{"formula": "bare Al(111)", "case": "surface Al atom (bonded to 8 Al, and to C of the adsorbate; 0.2 Å above the adsorbate-free surface's top heavy atom; one of 2 alike) beside the adsorbed product of the step Me* → CH2* + H* (earlier: Me is adsorbed alone), coverage 0.91 per nm²", "xc": "r²SCAN on r²SCAN+rVV10 geometries", "remark": "the product may have lower forms", "ground-state Bader charge of Al [e]": 0.87, "Bader charge on Al in the core-hole state, including the charge of the hole [e]": -0.48, "max–min spread in initial-state Al 2p3/2 chemical shifts among like atoms [eV]": 0.17}
{"formula": "AlN(0001) slab with three F adatoms per four first-layer Al atoms", "case": "surface Al atom (bonded to 3 N; 2.0 Å below the adsorbate-free surface's top heavy atom) beside intact adsorbed acetylacetone (enol), coverage 1.00 × 10¹⁴ cm⁻²", "xc": "r²SCAN on r²SCAN+rVV10 geometries", "remark": "the slab has an unscreened polarization field; a bond of the surface opens", "ground-state Bader charge of Al [e]": 2.37, "Bader charge on Al in the core-hole state, including the charge of the hole [e]": 2.59}
{"formula": "alpha-aluminum(III) oxide", "case": "Ga_Al-Zn_Al pair, q = -1", "xc": "r2SCAN meta-GGA", "Bader charge of one Al atom 2.8 Å from the defect center [e]": 2.52, "average net Bader charge of 2 oxygen atoms at a distance of 3.0 Å from the defect centre [e]": -1.62, "average net Bader charge of 2 oxygen atoms at a distance of 3.2 Å from the defect centre [e]": -1.59, "average net Bader charge of 2 aluminum atoms at a distance of 3.6 Å from the defect centre [e]": 2.52}